{"compound": "NbSi4C5", "space_group": "I-4m2, tetragonal", "system": "B_C (site 2 of 3), 1-in-25 replacement", "method": "PET-OMat-S (machine-learned potential)", "substitution energy E_sub [eV]": 1.5}
{"compound": "Y2PTe", "space_group": "P63/mmc", "system": "(11-20) surface, 8.1 Å film", "method": "hybrid DFT (HSE06)", "remark": "doubtful: it includes the strain energy of another functional's geometry", "surface energy σ [J/m^2]": 1.2}
{"compound": "InGaAl2N4", "space_group": "Pm", "system": "neutral Al vacancy (site 3 of 4), 32-atom cell", "method": "r²SCAN+D4", "remark": "doubtful: the cell, or its vacuum, may be too small for this result", "total magnetization of the cell [μB]": 1, "maximum spin magnetic moment on a single atom [μB]": 0.581}
{"compound": "Li2O (100)", "space_group": "P4_2/mnm, tetragonal", "system": "t_film = 10.7 Å", "method": "HISS", "remark": "doubtful: it includes the strain energy of another functional's geometry", "surface energy σ [J/m^2]": 0.9}
{"compound": "HfPdNiAl (11-20)", "space_group": "P6_3mc, hexagonal", "system": "t_film = 10.4 Å", "method": "r²SCAN+rVV10", "electron work function [eV]": 4.5}
{"compound": "Mg2Cd3ZnS6", "space_group": "P3m1", "system": "Ag substituting for Cd (site 1 of 3), 1 in 12", "method": "DFT (LDA)", "remark": "doubtful: it includes the strain energy of another functional's geometry", "substitution energy E_sub [eV]": 2.1}
{"compound": "KPtF6", "system": "(11-20) film, thickness of about 7 Å, with substitution of the outermost F by Cl", "method": "DFT-PBEsol", "⟨dNN⟩ [Å]": 2.094, "thickness excluding van der Waals radii [Å]": 7.726, "substituent–host NN distance in the slab [Å]": 2.235}
{"compound": "Hg2SeTe", "space_group": "P3m1, trigonal", "system": "P_Te (site 1 of 3), 1-in-9 replacement", "method": "DFT (r2SCAN)", "substitution energy E_sub [eV]": 1.0}
{"compound": "La2AgCu4Ge3", "space_group": "P-4m2, tetragonal", "system": "neutral Ge_Cu (site 2 of 3), supercell of 30 atoms", "method": "DFT (r2SCAN)", "density of electronic states g(E) within roughly 0.4 eV on either side of the Fermi level [states/eV per atom]": 0.405}
{"compound": "Mg2Cd2Te3S", "space_group": "Cm, monoclinic", "method": "MACE-MPA-0+D3(BJ) (machine-learned potential)", "V/N [Å³/atom]": 31}
{"compound": "HfRu3C", "space_group": "Pm-3m, cubic", "system": "Zr_Hf, 1-in-8 replacement", "method": "hybrid DFT (HSE06)", "remark": "doubtful: it includes the strain energy of another functional's geometry", "substitution energy E_sub [eV]": 0.1}
{"compound": "WCo (10-10)", "space_group": "R-3m, rhombohedral", "system": "t_film = 4.6 Å", "method": "DFT (r2SCAN)", "density of electronic states g(E) within roughly 0.2 eV on either side of the Fermi level [states/eV per atom]": 0.982, "spin polarization near the Fermi level [%]": -24.81, "maximum spin magnetic moment on a single atom [μB]": 1.531}
{"compound": "Sr8Ca (101)", "space_group": "I4/mmm, tetragonal", "system": "t_film = 10.6 Å", "method": "hybrid DFT (HSE06)", "theoretical band gap [eV]": 0.0}
{"compound": "Ag15In4Sb", "space_group": "P4/mmm, tetragonal", "system": "neutral V_In (site 2 of 2), 40-atom cell, chemical potentials of the pure elements", "method": "r²SCAN+D4", "formation enthalpy [eV]": 1.0}
{"compound": "Sr2N2Cl", "space_group": "C2/c", "system": "(010) surface, 8.1 Å film", "method": "hybrid DFT (HSE06)", "theoretical minimum direct energy gap [eV]": 0.800}
{"compound": "Zr4Zn2S (010)", "space_group": "C2/m, monoclinic", "system": "t_film = 9.4 Å", "method": "DFT (r2SCAN)", "density of electronic states g(E) within roughly 0.2 eV on either side of the Fermi level [states/eV per atom]": 0.968}